Simulation summary

Crystal & System & Functional & TS bond length of the new Zr-H bond [Å] & TS bond length of the scissile C-H bond [Å] & TS bond length of the scissile Zr-N bond [Å] & Lower bound for the imaginary frequency ν‡ at the saddle point [1/cm] \\
\hline
α-cristobalite SiO2(101) with a single-silanol surface concentration of 4.9 × 10¹⁴ cm⁻² & reaction O-Zr(NEtMe)3* → O-ZrH(NEtMe)2* + MeN=CHMe (β-hydride elimination; following O-H* + Zr(NEtMe)4 → O-Zr(NEtMe)3* + HNEtMe; the grafted Zr is bonded to one O and one OH of the surface), 1.63 nm² supercell & r2SCAN+rVV10 & 2.06 & 1.83 & 2.31 & 408 \\